formula & symmetry & system & theory & remark & net moment [μB/atom] \\
\hline
AlPtCoIr & P4mm & (110) facet, film thickness 3.9 Å & r²SCAN & - & 0.73 \\
AlFe$_2$ & I4$_1$/amd & (110) facet, film thickness 3.8 Å & r²SCAN+rVV10 & - & 1.83 \\
Ti6MnP2 & P-62m & (10-10) surface, 17.6 Å film & r²SCAN & doubtful & 0.21 \\
CuNiTe & - & (001) slab, ≈12-Å-thick layer with the outermost Cu substituted by Mn, indices in the ordered crystal's lattice basis & MS-PBEl & - & 0.73 \\
Co$_3$Fe$_2$Mn$_3$ & Pmm2 & - & v2-sregTM & doubtful & 0.21 \\
RuRhCo & I4mm & - & HSE06 & doubtful & 1.15 \\
Ca2CoCuO4 & Cmmm & - & r²SCAN & doubtful & 0.25 \\
VSe$_2$ & P-6m2 & ultrathin sheet, thickness of 3 layers & optB88-vdW & - & 0.29 \\
FeLaBaO$_4$ & I4mm & (100) facet, film thickness 3.8 Å & HSE06 & - & 0.71 \\
Ni2DyGe2 & I4/mmm & - & HSE06 & - & 1.04 \\
Co$_3$Si & I4/mcm & (101) facet, film thickness 4.0 Å & PBEsol+SOC & - & 0.98 \\
CrHf$_2$N$_3$ & Immm & - & PBEsol+SOC & - & 0.38 \\
Co2AgCu & I4/mmm & (100) surface, 8.9 Å film & HISS & doubtful: the cells may be in different spin or electronic states, so their differences needn't come from the stated change & 1.01 \\
MnCoPtAl & F-43m & (110) surface, 8.4 Å film & LDA & - & 1.16 \\
VInMgCl$_6$ & P312 & (11-20) facet, film thickness 6.3 Å & PBEsol & - & 0.22 \\
NdSeF & P4/nmm & - & HSE06 & - & 1.00 \\
VAlF5 & Immm & (001) surface, 3.8 Å film & HSE06 & - & 0.43 \\
FeCr$_4$Nb$_5$ & P4/mmm & (110) facet, film thickness 4.3 Å & r²SCAN & - & 0.90 \\
FeCo2Pt5Ni2 & P2/m & (110) surface, 6.9 Å film & PBEsol & - & 1.03 \\
FeIr3Zn2 & Cmmm & (010) surface, 12.7 Å film & PBEsol & - & 0.61 \\
VK$_2$Br$_6$ & C2/m & (001) facet, film thickness 17.8 Å & r²SCAN+D3(BJ)-ATM & - & 0.11 \\
Ag$_3$Co$_4$Ir & P3m1 & (11-20) facet, film thickness 4.0 Å & HSE06 & - & 1.08 \\
Ir$_2$FeMg & Fm-3m & (110) facet, film thickness 8.5 Å & MVS & - & 1.05 \\
V$_3$S$_4$ & C2/m & (110) facet, film thickness 6.1 Å & PBEsol & not the ground state & 0.25 \\